{"formula": "RuAl", "sg": "Pm-3m", "case": "O migration by the interstitial mechanism, under 1 bar each of H2O and H2, as if the solution stayed dilute and no compound formed", "xc": "r²SCAN + harmonic transition-state theory", "remark": "not checked against measurements", "log10 of the permeability in atoms/(m s) (100 °C)": -20.8, "log10 of the permeability in atoms/(m s) (400 °C)": -2.3, "log10 of the permeability in atoms/(m s) (800 °C)": 6.4}
{"formula": "Ru", "sg": "P63/mmc", "case": "P migration by the interstitial mechanism, in the fastest direction, along [001], under 1 bar of P2, as if the solution stayed dilute and no compound formed", "xc": "r²SCAN + harmonic transition-state theory", "remark": "not checked against measurements; the small cell strains the interstitial, raising its energy; the small cell strains the saddle, raising its energy", "log10 of the permeability in atoms/(m s) (100 °C)": -28.3, "log10 of the permeability in atoms/(m s) (400 °C)": -8.0, "log10 of the permeability in atoms/(m s) (800 °C)": 1.5}
{"formula": "Ni", "sg": "Fm-3m", "case": "helium interstitial migration, ferromagnetic, under 1 bar of He, as if the solution stayed dilute and no compound formed", "xc": "RPBE + harmonic transition-state theory", "remark": "not checked against measurements; rough, as the barrier is comparable to kT", "log10 of the permeability in atoms/(m s) (100 °C)": -47.9, "log10 of the permeability in atoms/(m s) (400 °C)": -19.0, "log10 of the permeability in atoms/(m s) (800 °C)": -5.5}
{"formula": "TiSi", "sg": "Pnma", "case": "oxygen interstitial migration, in the fastest direction, along [010], under 1 bar of O2, as if the solution stayed dilute and no compound formed", "xc": "r²SCAN+rVV10 + harmonic transition-state theory on rescaled r²SCAN geometries and vibrations", "remark": "not checked against measurements; beyond the dilute limit, so only a formal value", "log10 of the permeability in atoms/(m s) (100 °C)": 26.9, "log10 of the permeability in atoms/(m s) (400 °C)": 22.7, "log10 of the permeability in atoms/(m s) (800 °C)": 20.8}
{"formula": "Ni3Si", "sg": "Pm-3m", "case": "boron interstitial migration, under 1 bar each of B2H6 and H2, as if the solution stayed dilute and no compound formed", "xc": "RPBE + harmonic transition-state theory on rescaled r²SCAN geometries and vibrations", "remark": "not checked against measurements", "log10 of the permeability in atoms/(m s) (100 °C)": 0.5}
{"formula": "TiN", "sg": "Fm-3m", "case": "F migration by the interstitial mechanism, under 1 bar of F2, as if the solution stayed dilute and no compound formed", "xc": "r²SCAN+rVV10 + harmonic transition-state theory on rescaled r²SCAN geometries and vibrations", "remark": "not checked against measurements", "log10 of the permeability in atoms/(m s) (100 °C)": -29.4, "log10 of the permeability in atoms/(m s) (400 °C)": -8.2, "log10 of the permeability in atoms/(m s) (800 °C)": 1.7}
{"formula": "Ni2Si", "sg": "Pnma", "case": "fluorine interstitial migration, in the fastest direction, along [010], under 1 bar each of HF and H2, as if the solution stayed dilute and no compound formed", "xc": "r²SCAN+rVV10 + harmonic transition-state theory on rescaled r²SCAN geometries and vibrations", "remark": "not checked against measurements", "log10 of the permeability in atoms/(m s) (100 °C)": -39.0, "log10 of the permeability in atoms/(m s) (400 °C)": -14.0, "log10 of the permeability in atoms/(m s) (800 °C)": -2.2}
{"formula": "Al", "sg": "Fm-3m", "case": "N migration by the interstitial mechanism, under 1 bar of N2, as if the solution stayed dilute and no compound formed", "xc": "r²SCAN+rVV10 + harmonic transition-state theory on rescaled r²SCAN geometries and vibrations", "remark": "the same calculation in r2SCAN missed its lab check on diffusivities; beyond the dilute limit, so only a formal value", "log10 of the permeability in atoms/(m s) (100 °C)": 16.8, "log10 of the permeability in atoms/(m s) (400 °C)": 17.6, "log10 of the permeability in atoms/(m s) (800 °C)": 18.1}
{"formula": "Ti5Si3", "sg": "P6_3/mcm", "case": "oxygen interstitial migration, in the fastest direction, along [001], under 1 bar each of H2O and H2, as if the solution stayed dilute and no compound formed", "xc": "r²SCAN+rVV10 + harmonic transition-state theory on rescaled r²SCAN geometries and vibrations", "remark": "not checked against measurements; beyond the dilute limit, so only a formal value", "log10 of the permeability in atoms/(m s) (100 °C)": 31.9, "log10 of the permeability in atoms/(m s) (400 °C)": 26.4, "log10 of the permeability in atoms/(m s) (800 °C)": 24.0}
{"formula": "Pd2Si", "sg": "P-62m", "case": "hydrogen interstitial migration, no tunneling, in the fastest direction, within the (001) plane, under 1 bar of H2, as if the solution stayed dilute and no compound formed", "xc": "r²SCAN + harmonic transition-state theory", "remark": "not checked against measurements", "log10 of the permeability in atoms/(m s) (100 °C)": 7.3, "log10 of the permeability in atoms/(m s) (400 °C)": 12.5, "log10 of the permeability in atoms/(m s) (800 °C)": 15.0}
{"formula": "Ag", "sg": "Fm-3m", "case": "F migration by the interstitial mechanism, under 1 bar of F2, as if the solution stayed dilute and no compound formed", "xc": "r²SCAN + harmonic transition-state theory", "remark": "not checked against measurements; beyond the dilute limit, so only a formal value", "log10 of the permeability in atoms/(m s) (100 °C)": 30.8, "log10 of the permeability in atoms/(m s) (400 °C)": 25.2, "log10 of the permeability in atoms/(m s) (800 °C)": 22.7}
{"formula": "RuSi", "sg": "Pm-3m", "case": "oxygen interstitial migration, under 1 bar of O2, as if the solution stayed dilute and no compound formed", "xc": "RPBE + harmonic transition-state theory on rescaled r²SCAN geometries and vibrations", "remark": "not checked against measurements; reaching this path from the most stable site may cost more", "log10 of the permeability in atoms/(m s) (100 °C)": -15.6, "log10 of the permeability in atoms/(m s) (400 °C)": -0.7, "log10 of the permeability in atoms/(m s) (800 °C)": 6.3}
{"formula": "Cu", "sg": "Fm-3m", "case": "Cl migration by the interstitial mechanism, under 1 bar each of HCl and H2, as if the solution stayed dilute and no compound formed", "xc": "r²SCAN+rVV10 + harmonic transition-state theory on rescaled r²SCAN geometries and vibrations", "remark": "not checked against measurements; the small cell strains the interstitial, raising its energy; the small cell strains the saddle, raising its energy", "log10 of the permeability in atoms/(m s) (100 °C)": -56.1, "log10 of the permeability in atoms/(m s) (400 °C)": -23.4, "log10 of the permeability in atoms/(m s) (800 °C)": -8.1}
{"formula": "Mo", "sg": "Im-3m", "case": "Cl migration by the interstitial mechanism, under 1 bar of Cl2, as if the solution stayed dilute and no compound formed", "xc": "r²SCAN+rVV10 + harmonic transition-state theory on rescaled r²SCAN geometries and vibrations", "remark": "not checked against measurements", "log10 of the permeability in atoms/(m s) (100 °C)": -67.2, "log10 of the permeability in atoms/(m s) (400 °C)": -29.5, "log10 of the permeability in atoms/(m s) (800 °C)": -12.0}
{"formula": "CoSi", "sg": "P2_13", "case": "fluorine interstitial migration, under 1 bar each of HF and H2, as if the solution stayed dilute and no compound formed", "xc": "r²SCAN+rVV10 + harmonic transition-state theory on rescaled r²SCAN geometries and vibrations", "remark": "not checked against measurements", "log10 of the permeability in atoms/(m s) (100 °C)": -66.2, "log10 of the permeability in atoms/(m s) (400 °C)": -28.6, "log10 of the permeability in atoms/(m s) (800 °C)": -11.1}
{"formula": "AlTi2C", "sg": "P6_3/mmc", "case": "boron interstitial migration, in the fastest direction, within the (001) plane, under 1 bar each of B2H6 and H2, as if the solution stayed dilute and no compound formed", "xc": "r²SCAN+rVV10 + harmonic transition-state theory on rescaled r²SCAN geometries and vibrations", "remark": "not checked against measurements; beyond the dilute limit, so only a formal value", "log10 of the permeability in atoms/(m s) (100 °C)": 12.8, "log10 of the permeability in atoms/(m s) (400 °C)": 19.6, "log10 of the permeability in atoms/(m s) (800 °C)": 22.9}
{"formula": "Al2Cu", "sg": "I4/mcm", "case": "carbon interstitial migration, in the fastest direction, along [001], under 1 bar each of CH4 and H2, as if the solution stayed dilute and no compound formed", "xc": "r²SCAN+rVV10 + harmonic transition-state theory on rescaled r²SCAN geometries and vibrations", "remark": "not checked against measurements", "log10 of the permeability in atoms/(m s) (100 °C)": -10.0, "log10 of the permeability in atoms/(m s) (400 °C)": 7.0, "log10 of the permeability in atoms/(m s) (800 °C)": 15.1}
{"formula": "AlIr", "sg": "Pm-3m", "case": "phosphorus interstitial migration, under 1 bar of P2, as if the solution stayed dilute and no compound formed", "xc": "RPBE + harmonic transition-state theory on rescaled r²SCAN geometries and vibrations", "remark": "not checked against measurements; the real crystal is probably full of vacancies, unlike this ideal one; the small cell strains the interstitial, raising its energy; the small cell strains the saddle, raising its energy", "log10 of the permeability in atoms/(m s) (100 °C)": -63.2, "log10 of the permeability in atoms/(m s) (400 °C)": -27.1, "log10 of the permeability in atoms/(m s) (800 °C)": -10.4}
{"formula": "TiSi2", "sg": "Fddd", "case": "fluorine interstitial migration, with a the shortest axis and c the longest, in the fastest direction, along [100], under 1 bar of F2, as if the solution stayed dilute and no compound formed", "xc": "RPBE + harmonic transition-state theory on rescaled r²SCAN geometries and vibrations", "remark": "not checked against measurements", "log10 of the permeability in atoms/(m s) (100 °C)": 9.1, "log10 of the permeability in atoms/(m s) (400 °C)": 13.0, "log10 of the permeability in atoms/(m s) (800 °C)": 15.0}
{"formula": "Pt", "sg": "Fm-3m", "case": "nitrogen interstitial migration, under 1 bar of N2, as if the solution stayed dilute and no compound formed", "xc": "RPBE + harmonic transition-state theory on rescaled r²SCAN geometries and vibrations", "remark": "the same calculation in r2SCAN missed its lab check on diffusivities; run without spin, though r2SCAN would give the crystal moments", "log10 of the permeability in atoms/(m s) (100 °C)": -34.3, "log10 of the permeability in atoms/(m s) (400 °C)": -10.9, "log10 of the permeability in atoms/(m s) (800 °C)": 0.0}
{"formula": "Mo3Si", "sg": "Pm-3n", "case": "oxygen interstitial migration, under 1 bar of O2, as if the solution stayed dilute and no compound formed", "xc": "RPBE + harmonic transition-state theory on rescaled r²SCAN geometries and vibrations", "remark": "not checked against measurements", "log10 of the permeability in atoms/(m s) (100 °C)": -5.8, "log10 of the permeability in atoms/(m s) (400 °C)": 4.7, "log10 of the permeability in atoms/(m s) (800 °C)": 9.7}
{"formula": "Ir", "sg": "Fm-3m", "case": "S migration by the interstitial mechanism, under 1 bar each of H2S and H2, as if the solution stayed dilute and no compound formed", "xc": "RPBE + harmonic transition-state theory on rescaled r²SCAN geometries and vibrations", "remark": "not checked against measurements; the small cell strains the interstitial, raising its energy; the small cell strains the saddle, raising its energy", "log10 of the permeability in atoms/(m s) (100 °C)": -74.0, "log10 of the permeability in atoms/(m s) (400 °C)": -32.3, "log10 of the permeability in atoms/(m s) (800 °C)": -12.9}
{"formula": "Al3Nb", "sg": "I4/mmm", "case": "oxygen interstitial migration, in the fastest direction, within the (001) plane, under 1 bar each of H2O and H2, as if the solution stayed dilute and no compound formed", "xc": "RPBE + harmonic transition-state theory on rescaled r²SCAN geometries and vibrations", "remark": "not checked against measurements", "log10 of the permeability in atoms/(m s) (100 °C)": -1.6, "log10 of the permeability in atoms/(m s) (400 °C)": 8.2, "log10 of the permeability in atoms/(m s) (800 °C)": 12.9}
{"formula": "Nb", "sg": "Im-3m", "case": "hydrogen interstitial migration, no tunneling, under 1 bar of H2, as if the solution stayed dilute and no compound formed", "xc": "r²SCAN + harmonic transition-state theory", "remark": "this method missed its lab check on activation energies; rough, as the barrier is comparable to kT; beyond the dilute limit, so only a formal value", "log10 of the permeability in atoms/(m s) (100 °C)": 23.4, "log10 of the permeability in atoms/(m s) (400 °C)": 21.5, "log10 of the permeability in atoms/(m s) (800 °C)": 20.7}